Within HSE06, Cd2HgZn2Te5 [Cm] (remark: doubtful: it includes the strain energy of another functional's geometry) is found to have an energy of mixing from Cd3Zn2Te5 and Hg3Zn2Te5 in the Imm2 structure of 0.549 meV/atom.